DFT results

Task: estimate the MACE-MPA-0 (machine-learned potential) result for a neutral N vacancy in wurtzite GaN in P63mc (36-atom cell, Ga-rich).
Answer: formation energy 2.52 eV

Q: What does PBE give for In₂Ga₂AlSb₂As₃ in Cm?
A: The mean distance from Sb to its 4 nearest neighbours is 2.721 Å and the mean distance from As to its 4 nearest neighbours is 2.596 Å.

Task: estimate the rVV10 result for Pt₃S₄Se₂ in P3̄m1.
Answer: lattice constant a 3.686 Å and lattice constant c 15.35 Å

Q: What does HSE06@PBE give for the (101̄0) InGa₅N₆ surface in P31m (9.7 Å film)?
A: The ionization energy is 6.78 eV.

Task: estimate the PBE result for Cl substituting for N (next to 2 Hf and 4 Zr) in HfZr4N5 in I4/m (1 in 20).
Answer: substitution energy 4.28 eV

Task: estimate the PBEsol result for the Co_{Ni} (q = 0) defect in CoNiSi₄ in R3̄m (24-atom cell, from the pure elements).
Answer: formation energy -0.32 eV

Q: What does PBEsol give for the (101̄0) cobalt(II) telluride surface in P6₃/mmc (10.0 Å film)?
A: The calculated band gap is 0.00 eV.

Q: What does LDA give for an atomically thin sheet of AgBiOCl₂ in Cmcm (2 layers) (remark: doubtful: the cells may differ in a second way, such as a distortion that only some of them made, so their differences needn't come from the stated change)?
A: The electron affinity is 4.06 eV.

Task: estimate the PBE+D3 result for GeSiS4 in I-4.
Answer: calculated widest gap near the Fermi level 2.237 eV and calculated gap between filled and empty levels 2.237 eV

Task: estimate the SevenNet-l3i5+D3(BJ) (machine-learned potential) result for the Hᵢ (q = 0) defect in indium arsenide in P3m1 (36-atom cell, from the pure elements).
Answer: formation energy 1.09 eV

Q: What does r2SCAN give for an atomically thin sheet of Sb₄SeTe₅?
A: The electron affinity is 4.35 eV.

Task: estimate the LDA result for the (010) TiMoAl₆ surface in C2/m (7.6 Å film).
Answer: density of states within about 0.2 eV of the Fermi level 0.663 states/eV per atom

Q: What does HSE06@PBE give for the (11-20) surface of Cd2HgS2Se in P3m1 (8.5 Å film)?
A: The electron affinity is 4.42 eV.

Task: estimate the WC result for a sheet of GaS.
Answer: ionization energy 6.16 eV

Task: estimate the LDA result for the V_{N} (q = 0) defect in TaWN₂ in Imm2 (32-atom cell, from the pure elements) (remark: doubtful: it includes the strain energy of another functional's geometry).
Answer: formation energy 3.29 eV

Task: estimate the HSE06@PBE result for the (100) AgLiS surface in Cmcm (4.5 Å film).
Answer: calculated band gap 3.40 eV